formula, theory, ΔE_c (Zn₀.₃₇₅Cd₀.₆₂₅S₀.₃₇₅Te₀.₆₂₅ relative to ZnS₀.₀₆₂₅Se₀.₀₆₂₅Te₀.₈₇₅) [eV], ΔE_v (ZnS₀.₀₆₂₅Se₀.₀₆₂₅Te₀.₈₇₅ relative to Zn₀.₃₇₅Cd₀.₆₂₅S₀.₃₇₅Te₀.₆₂₅) [eV], computed energy gap of ZnS₀.₀₆₂₅Se₀.₀₆₂₅Te₀.₈₇₅ [eV], computed energy gap of Zn₀.₃₇₅Cd₀.₆₂₅S₀.₃₇₅Te₀.₆₂₅ [eV]
ZnS₀.₀₆₂₅Se₀.₀₆₂₅Te₀.₈₇₅/Zn₀.₃₇₅Cd₀.₆₂₅S₀.₃₇₅Te₀.₆₂₅ heterojunction grown on Hg₀.₁₈₇₅Cd₀.₈₁₂₅Se(110), HSE06 + spin-orbit coupling, -0.586, 0.249, 1.695, 1.358